{"formula": "CdHgPbO4", "sg": "Pmc2_1, no. 26", "xc": "r2SCAN", "net magnetic moment μ [μB per atom]": 0.00}
{"formula": "lithium manganate", "sg": "Fd-3m, no. 227", "xc": "PBE", "net magnetic moment μ [μB per atom]": 0.71}
{"formula": "Ru2LaRbO6", "sg": "R32, no. 155", "xc": "r2SCAN", "net magnetic moment μ [μB per atom]": 0.40}
{"formula": "Au2YLaSi2", "sg": "P-6m2, no. 187", "xc": "r2SCAN", "net magnetic moment μ [μB per atom]": 0.00}
{"formula": "Ni5LaSb3", "sg": "Cmcm, no. 63", "xc": "r2SCAN", "net magnetic moment μ [μB per atom]": 0.00}
{"formula": "Ti2HfB6", "sg": "P6/mmm, no. 191", "xc": "r2SCAN", "net magnetic moment μ [μB per atom]": 0.00}
{"formula": "Pd3K2S4", "sg": "Fmmm, no. 69", "xc": "r2SCAN", "net magnetic moment μ [μB per atom]": 0.00}
{"formula": "Pd2CoF6", "sg": "P4_2/mnm, no. 136", "xc": "r²SCAN+U", "net magnetic moment μ [μB per atom]": 0.00}